First-principles data

When anatase TiO₂:La,V (1 La and 1 V at Ti sites, 16-formula-unit cell) (lowest arrangement found, stress-free, space group P1) is calculated with r2SCAN+rVV10 (remark: not checked against measurements), the average Ti bond length is 1.943 angstrom, the shortest bond distance involving titanium is 1.762 angstrom, the effective number of neighbours coordinating titanium is 5.7, the maximum displacement of titanium atoms from their ideal sites is 0.36 angstrom, the average V bond length is 1.783 angstrom and the shortest bond distance involving vanadium is 1.608 angstrom.